Simulation summary

Task: estimate the PBEsol result for Ta₅AlSb₂ [I4/mcm].
Answer: theoretical density 13.67 g/cc, E_compound − E_competing phases 50 meV atom⁻¹ and N(E_F) 0.40 per eV per atom

Task: estimate the Boltzmann equation in PET-MAD, on a structure that the potential relaxed and DFT didn't result for Cs₂AgNbTe₄ [P-1] (temperature: 300).
Answer: isotropic average of the lattice thermal conductivity κ_l at 300 K from MLP-based BTE calculations 0.24 W/mK, maximum directional lattice thermal conductivity κ_lat at T = 300 K (BTE with MLIP force constants) 0.26 W/mK, smallest eigenvalue of κ_lat (ML potential, phonon BTE, T = 300 K) 0.22 W/mK, ratio of maximum to minimum directional lattice thermal conductivity at 300 K from the Boltzmann transport equation with a machine learning interatomic potential 1.19, average isotopically pure lattice thermal conductivity at 300 K (BTE, machine-learning potential) 0.24 W/mK and average fractional linewidth Γ/ω at T = 300 K from the phonon BTE with an ML potential 5.42 %

Task: estimate the r2SCAN result for Ca4MgIr [F-43m].
Answer: net magnetization 0.00 μB/atom

Q: What does HSE06 give for CsNb₃O₈ [P2₁/m]?
A: The calculated smallest valence-to-conduction band separation at the same k-point is 4.94 eV, the calculated fundamental gap including spin–orbit effects is 4.92 eV, the theoretical density is 4.26 g/cc and the E_compound − E_competing phases is 48 meV atom⁻¹.

Task: estimate the r2SCAN result for ordered Ga₀.₂Al₀.₈As [R3m].
Answer: E_compound − E_competing phases 3 meV atom⁻¹

Q: What does phonons at Γ and the response to a field (r2SCAN) give for Tl₂In₂Ga₂Te₉ [P-4] (temperature: 600, bands: hse06, carriers: electrons, doping: 19)?
A: The static dielectric constant used in AMSET is 29.6 and the effective polar-optical-phonon (POP) energy is 10 meV.

Q: What does r2SCAN give for the (001) surface plane of TaW [Cmmm]?
A: The surface energy γ is 3.10 J m-2.

Q: What does MPB, on r2SCAN with the gap of HSE06 give for B22P3Se4 [P-3m1]?
A: The shortest anomalous-dispersion wavelength λ_min of a waveguide is 511 nm.